First-principles data

formula & space group & experimental value & theory & result \\
\hline
Sr$_{2}$Cr$_{3}$CoAs$_{4}$ & C2/m, No. 12 & - & DFT-r2SCAN & formation energy -0.63 eV/atom \\
Pa$_{2}$MnSi$_{4}$ & Amm2, No. 38 & - & DFT-r2SCAN & volume per atom 18.1 Å3/atom \\
thorium(IV) nitride & R$\bar{3}$m, No. 166 & density = 10.5 g/cm³ (rhombohedral, theoretical (full) density) & DFT-r2SCAN & ρ$_{calc}$ 10.49 g/cm³; energy relative to the most stable decomposition products -235 meV/atom \\
silicon disulfide & P2$_{1}$/c, No. 14 & - & HSE06+D3 & net magnetization 0.00 μB per atom \\
Th$_{2}$TaReN$_{6}$ & P2$_{1}$/c, No. 14 & - & DFT-r2SCAN & ρ$_{calc}$ 12.04 g/cm³; energy relative to the most stable decomposition products 11 meV/atom; atomisation energy per atom 6.97 eV/atom; D(E$_{F}$) 0.33 per eV per atom \\
Bi$_{2}$HgO$_{6}$ & P$\bar{3}$1m, No. 162 & - & DFT-HSE06 & calculated band gap E$_{g}$ 0.49 eV \\
copper disulfide & P$\bar{4}$2$_{1}$m, No. 113 & CuS2 (pyrite, Pa-3): band gap = 0 eV (a metal, no gap) & DFT-HSE06 & calculated band gap E$_{g}$ 0.00 eV \\
PH$_{2}$Cl & Pnma, No. 62 & - & r2SCAN+rVV10 & formation energy -0.29 eV/atom \\